An F atom (in F3S; bonded to S; F-S 1.56 Å; one of 2 alike) of reacted SF6 (split into F3S (on N), F (on N) and 2 × F (on Ga)) on bare GaN(10-10) (coverage 1.01 per nm²) was studied in HSE06 ΔSCF on r²SCAN+rVV10 geometries (remark: not checked against measurements; other products may be lower; less sure, as electrons probably drifted into a level that the hole pulls down), where its E_B(F 1s) − E_B(F 1s, F bonded to S in SF6 gas) equals -2.70 eV. Within HSEsol, Al incorporated on the Sn sublattice complexed with Al incorporated on the Sn sublattice in rutile tin dioxide (P4_2/mnm) (energetically preferred configuration in each charge state) (remark: the supercell may bias an open shell's anisotropy; not checked against measurements) is found to have a lowest principal value of the force dipole tensor at defect charge q = 0 (positive when it dilates the crystal) of -25.0 eV, an intermediate eigenvalue of the elastic dipole tensor in charge state 0 (positive for lattice expansion) of -16.8 eV and a maximum eigenvalue of the elastic dipole tensor P_ij for q = 0 (positive = expansive) of -15.9 eV. The reaction NH3 → NH2* + H* (dissociative adsorption) on pristine Ni(111) surface (in-plane supercell area 0.83 nm²) was studied in r²SCAN+rVV10, where its TS bond length of the H–N bond that is cleaved equals 1.49 Å and its lower bound on the size of the imaginary frequency along the reaction coordinate at the TS equals 1149 cm^-1. Mo incorporated on the Ge sublattice in argutite (germanium dioxide) (charge 0, spin 1, about D2h symmetry, nucleus: Mo with 6 O at 1.97 to 1.99 Å, part of the defect and with the most spin) was studied in HSE06, where its atomic spin population (Voronoi partitioning) equals 1.569 electrons, its site-projected net spin of s character (PAW sphere) equals 0.008 electrons, its p contribution to the site's PAW-sphere spin magnetisation equals -0.001 electrons, its d-projected spin magnetization within the atom's PAW sphere equals 1.469 electrons and its f-projected spin magnetization within the atom's PAW sphere equals 0.002 electrons. a shorted capacitor of wurtzite Al0.67Sc0.33N (0001) on Ti-ended TiN(111) and under W(110) (8 cation planes thick, ordered alloy with zigzag chains of the rarer cation, rock-salt TiN and bcc W strained to fit the film, abrupt single-domain model, polarized toward the top interface, planes counted from the interface that the polarization points away from) was studied in r²SCAN+rVV10 (remark: not checked against measurements; the bottom electrode is strained by up to 5.6%), where its cation–anion polar displacement along the film normal in cation plane 1 equals 0.63 Å, its cation–anion polar displacement along the film normal in cation plane 2 equals 0.52 Å, its cation–anion polar displacement along the film normal in cation plane 3 equals 0.53 Å, its cation–anion polar displacement along the film normal in cation plane 4 equals 0.54 Å, its cation–anion polar displacement along the film normal in cation plane 5 equals 0.53 Å and its cation–anion polar displacement along the film normal in cation plane 6 equals 0.53 Å. Within r2SCAN, Fe incorporated on the Co sublattice in CoSi2 (cobalt disilicide) (Fm-3m) is found to have a Fe Bader charge of -0.93 e, a Fe magnetic moment of 0 Bohr magnetons and a shortest iron-silicon distance of 2.30 Å. Zr incorporated on the Hf sublattice complexed with C incorporated on the O sublattice in monoclinic hafnium oxide (charge +1, spin 1/2, on the O site with 3 Hf at a mean 2.08 Å, about C1 symmetry, nucleus: Hf with 6 O at 2.07 to 2.25 Å and 1 C at 2.21 Å, 2.21 Å from the atom with the most spin) was studied in HSE06 (remark: the isotropic part lacks core polarization), where its isotropic component of the ¹⁷⁷Hf hyperfine tensor equals -13.2 MHz and its axial part (A∥ − A_iso)/2 of the ¹⁷⁷Hf hyperfine tensor equals 1.65 MHz. Within ωB97M-V//r²SCAN+rVV10, EtSH adsorbed on Si(111), with one OH on each top Si atom (non-dissociative adsorption, θ = 0.87 nm⁻²) (remark: not checked against measurements; an idealized termination) is found to have an E_ads (negative for stable adsorption) of -0.50 eV. A Zn atom (bonded to 4 O; 3.51 Å from the defect) at an O vacancy (charge 0; the missing O was bonded to 2 Ga and 1 Zn; nearest metals Ga at 1.5 Å, Ga at 1.7 Å, Zn at 2.0 Å, Zn at 3.5 Å and Ga at 3.6 Å) in a-InGaZnO (In:Ga:Zn = 1:1:2) was studied in r2SCAN (remark: not checked against measurements; a learned potential made the glass; with the core hole its sign may differ), where its initial-state Zn 1s core-level binding energy shift relative to the Zn average in the defect-free film equals 0.05 eV and its Zn 1s binding energy shift in the initial-state approximation, relative to the same atom without the defect equals 0.03 eV. Within transition-state theory on PBEsol with r²SCAN+rVV10's prefactor, a lone Ir adatom at a square-microfaceted A step on Ag(111) (remark: the same calculation in r2SCAN+rVV10 missed its lab check on barriers; the adatom is metastable, as it's lower once it enters or rearranges the surface) is found to have a hopping rate per path for step descent at 25 °C of 4.2e-08 s⁻¹, a hopping rate per path for step descent at 100 °C of 0.00039 s⁻¹, a hopping rate per path for step descent at 250 °C of 13 s⁻¹ and a hopping rate per path for step descent at 400 °C of 4200 s⁻¹. A surface Co atom (bonded to 9 Co, and to Cl and Ti of the adsorbate; 0.2 Å above the adsorbate-free surface's top heavy atom) beside the adsorbed product of the step TiCl4 → TiCl3* + Cl* on bare Co(0001) (coverage 1.19 per nm²) was studied in PBEsol ΔSCF on r²SCAN+rVV10 geometries (remark: its lab check passed, but had no case like this; its calibration, in a metal, may not carry over; the product may have lower forms; about the mean of a spin-split line), where its E_B(Co 2p3/2) (E_F = 0, calibrated to one experimental line) equals 778.16 eV. A surface O atom (bonded to 2 Zr, and to W of the adsorbate; 0.2 Å above the adsorbate-free surface's top heavy atom) beside reacted WCl6 (split into Cl5W (on O and Zr) and Cl (on Zr)) on bare (-111) surface of monoclinic ZrO2 (surface coverage 0.75 nm⁻²) was studied in r²SCAN+rVV10 (remark: other products may be lower), where its minimum bond distance r_min(O–Zr) equals 2.31 Å, its length of the longest oxygen–zirconium bond equals 2.46 Å and its interatomic distance of the O-W bond (substrate to adsorbate) equals 1.78 Å. Within binary-encounter-Bethe (BEB) theory on G0W0 levels//ωB97X-D3(BJ), gaseous Y(NH2)(NEtMe)2 (name: amidobis(ethylmethylamido)yttrium) (remark: not checked against measurements) is found to have a peak electron-impact total ionization cross section (TICS) of 32.1 Å² and an electron energy at the ionization cross section maximum of 72 eV. Within optB88-vdW//rev-vdW-DF2, adsorbed SiH4 on CoSi(100) (mixed Co/Si termination, 13.7 Si/nm² preadsorbed) (slab cell with a surface area of 1.17 nm²) (remark: the same calculation in rev-vdW-DF2 missed its lab check on clean surfaces) is found to have an adsorption energy (negative values indicate binding) of -0.33 eV. a substitutional fluorine impurity (F_O) in amorphous In2O3 (4-fold O site, pre-defect In–O distances 2.06/2.13/2.21/2.44 Å) was studied in DD-PBE0 (remark: a learned potential made the glass; not checked against measurements; one site in one model), where its Fermi level, counted upwards from the conduction band minimum, at which the ion takes two electrons and parts into a neutral O vacancy and a distant ion (charge +1) equals 0.26 eV. The V_Ir–S complex in IrSi (iridium monosilicide) (Pnma) (sulfur with 4 Si and 1 Ir in its coordination shell) was studied in RPBE on rescaled r²SCAN geometries (remark: not checked against measurements), where its interstitial S–vacancy binding energy without zero-point correction (positive = attractive) equals 2.21 eV and its S–vacancy binding energy (relative to interstitial S, positive for attraction, with r2SCAN ZPE correction) equals 2.24 eV. Within HSE06, a N vacancy complexed with Be incorporated on the Al sublattice in wurtzite aluminum nitride (P6_3mc) (charge +1, spin 1/2, about Cs symmetry, nucleus: Al with 4 N at 1.88 to 1.91 Å, 3.0 Å from the atom with the most spin, mean of 2 alike) (remark: the sign means little, as η is near 1) is found to have a ²⁷Al quadrupolar coupling constant of -2.72 MHz and a nuclear quadrupole coupling asymmetry η of 0.91. Within HSE06 on r²SCAN geometries, an O atom (bonded to 1 Ga and 2 Zn; 3.39 Å from the defect) at interstitial H (charge -1; as a hydroxyl; nearest metals Zn at 2.2 Å, Zn at 2.5 Å, Ga at 2.5 Å, Ga at 2.7 Å and Ga at 2.7 Å) in amorphous GaZnO_x (Ga/Zn = 2/1) (remark: such values missed their lab check; a learned potential made the glass; the structure isn't a minimum in HSE06; metals trap two of the electrons; includes a lasting rearrangement of the glass) is found to have a C_Q (e²qQ/h) of ¹⁷O of 5.92 MHz. Within r²SCAN + Landauer transport, Al at the Σ3 symmetric tilt GB (coherent twin, plane (112), axis [1-10]) in bcc W (dopant on W site, 2.71 dopant atoms/nm²) (remark: this method missed its lab check on pure metals' clean boundaries; may not be converged) is found to have a segregation-induced change in GB specific resistance of 0.481 fΩ m², an area-normalized resistance of 1.48 fΩ m², an average probability of electron reflection of 55.3 % and a Landauer conductance per unit area of 0.3743 ×10¹⁵ S/m². Within DD-r²SCAN, Ir incorporated on the Ga sublattice in β-gallium oxide (C2/m) (at the Ga site with 6 O neighbors (average distance 2.00 Å), spin moment 1 μB in the +1 charge state and 0 μB in the 0 charge state) (remark: the host also self-traps holes; such values missed their lab check) is found to have a vertical emission energy for radiative hole capture at charge state 0 of 2.12 eV and an E_abs for hole photoemission to the valence band from q = +1 (vertical) of 3.78 eV. Within B3LYP-D4/C-PCM, the first transition state for Ga–N bond cleavage in Ga(OH)2(H2O)-NH2 (GaN cluster model) by H3PO4 in water (3 further explicit waters, etchant at 1 mol/L, a path on which the metal first binds the new group; at this point: Ga-O forms) is found to have an internuclear distance of the scissile Ga–N bond to the leaving group of 2.025 Å, an imaginary frequency (absolute value) of 78 cm^-1, a Ga···O distance for the bond being formed of 2.632 Å and an angle between the forming bond and the leaving-group bond of 173 degrees. Within HSE06 on r²SCAN+rVV10 geometries, tetragonal (P42/nmc) HfO2 with Sc on 3.12% of the cation sites and P on 3.12% of the cation sites (stress-free, one quasi-random Hf30ScPO64 cell) (remark: not checked against measurements) is found to have a calculated VBM–CBM gap (counting any defect levels) of 6.27 eV. Within LAK on r²SCAN geometries, an O atom (bonded to 2 Ga and 1 Zn; 3.80 Å from the defect) at an O vacancy (charge +2; the missing O was bonded to 2 Ga and 1 Zn; nearest metals Ga at 1.9 Å, Zn at 2.3 Å, Ga at 2.6 Å, Zn at 3.2 Å and Zn at 3.2 Å) in a-InGaZnO (In:Ga:Zn = 1:2:1) (remark: such values missed their lab check; a learned potential made the glass) is found to have a C_Q (e²qQ/h) of ¹⁷O of 4.31 MHz. CH3CH2CH2N(CH3)CH3 on the Ni/Si-terminated NiSi(010) surface (b < a < c setting) was studied in rev-vdW-DF2, where its nearest surface Si distance from adsorbate N equals 2.12 Å, its d_max(C-C) within the adsorbate equals 1.53 Å and its longest C-N bond length in the adsorbate equals 1.51 Å. Within r2SCAN, F incorporated on the As sublattice in cubic gallium arsenide (total spin moment of 1 μB in the +1 charge state and 0 μB in the 0 charge state) (remark: one charge is never the lowest (negative U); it has rearranged away from the named sites; one vibration describes it poorly; from an extrapolated curve; such values missed their lab check) is found to have an electron–phonon coupling strength (Huang–Rhys factor) in charge state +1, from the geometry of charge state 0 of 68. Within r2SCAN, an In atom (neighbours O at 2.07, 2.16, 2.18, 2.19, 2.33 and 2.36 Å; nearest metal Ga at 3.15 Å; 3.94 Å from the defect) at an O vacancy with one H 2.5 Å away (charge 0; as H on metal; the missing O was bonded to 2 In and 2 Zn; the metals nearest to the vacant site are In at 2.3 Å, Zn at 2.4 Å, Zn at 2.4 Å, In at 2.8 Å and Zn at 2.9 Å) in InGaZnO4 with an amorphous structure (remark: not checked against measurements; a learned potential made the glass; it may ionize in a larger cell; this method's Ga and In couplings were 30 to 70% too small in two measured radicals; the isotropic part lacks core polarization; this form is never the stable one in HSE06) is found to have an isotropic part of the ¹¹⁵In hyperfine tensor of 220 MHz, a principal value of A(¹¹⁵In) with the smallest magnitude of 218 MHz, a principal hyperfine parameter A_ii of ¹¹⁵In (second largest in magnitude) of 219 MHz and a ¹¹⁵In HFCC (largest-magnitude principal component) of 222 MHz. the reaction of SiH2Cl2 with CH3C(O)OH to form SiH2ClOC(CH3)(O) and HCl in the gas phase was studied in transition-state theory with Eckart tunneling on r²SCAN-D4//ωB97X-D3(BJ) (remark: the same calculation in ωB97M-V missed its lab check on rates), where its log10 of the high-pressure-limit rate constant (cm³ molecule⁻¹ s⁻¹) at 100 °C equals -21.2, its log10 of the high-pressure-limit rate constant (cm³ molecule⁻¹ s⁻¹) at 200 °C equals -19.9, its log10 of the high-pressure-limit rate constant (cm³ molecule⁻¹ s⁻¹) at 300 °C equals -19.0 and its log10 of the high-pressure-limit rate constant (cm³ molecule⁻¹ s⁻¹) at 400 °C equals -18.4. Within r²SCAN ΔSCF on r²SCAN+rVV10 geometries, a C atom (in C2H6GaN; bonded to 3 H and N; one of 2 alike) of the adsorbed product of the step O-Ga(NMe2)2* + H → O-Ga(NMe2)* + HNMe2 (earlier: Ga(NMe2)3 monomer binds at O-H and loses NMe2 as HNMe2) on α-cristobalite SiO2(101) with 4.9 single silanols per nm² (coverage 0.61 per nm²) (remark: not checked against measurements; the product may have lower forms) is found to have a core-level C 1s binding-energy shift (relative to C bonded to 3 H and N in gaseous Ga(NMe2)3) of 0.18 eV, an initial-state part of the C 1s shift (relative to C bonded to 3 H and N in gaseous Ga(NMe2)3) of 0.82 eV and a final-state (screening) part of the C 1s shift (relative to C bonded to 3 H and N in gaseous Ga(NMe2)3) of -0.64 eV. Within optB88-vdW//rev-vdW-DF2, the reaction Ru(EtCp)(dmpd)* + O* → Ru(CH3C(CH2)CHC(CH2)CH2)(EtCp)* + OH* on Ru(10-15) (dmpd: 2,4-dimethylpentadienyl) (remark: the same calculation in rev-vdW-DF2 missed its lab check; the barrier may be far too high, as the path may not begin at the reactant's lowest pose) is found to have an E_a relative to separately adsorbed reactants of 2.04 eV. Within r²SCAN on HSE06 geometries, Co incorporated on the La sublattice in hexagonal lanthanum oxide (charge 0, spin 2, about Cs symmetry, nucleus: O with 1 Co at 1.95 Å and 3 La at 2.48 to 2.53 Å, 1.95 Å from the atom with the most spin) is found to have a ¹⁷O NQCC of -2.63 MHz and an atomic spin population (Voronoi partitioning) of 0.161 electrons. SiH3N(CH3)2* → SiH2N(CH3)2* + H* on Si-terminated tetragonal MoSi2(112) with 16.9 preadsorbed Si atoms/nm² (slab cell with a surface area of 1.24 nm²) was studied in RPBE//rev-vdW-DF2 (remark: the surface itself rearranges; the layer has a lower arrangement that the search missed; the layer rearranges into a lower form than its reference), where its activation barrier relative to the adsorbed reactant equals 1.17 eV. Within r2SCAN, Ti in the symmetric tilt Σ3(112)/[1-10] GB of fcc Ir (one impurity atom per 0.72 nm²) (remark: this method missed its lab check) is found to have a lowest segregation energy, referenced to a substitutional site in bulk Ir (negative values favour segregation) of 0.11 eV.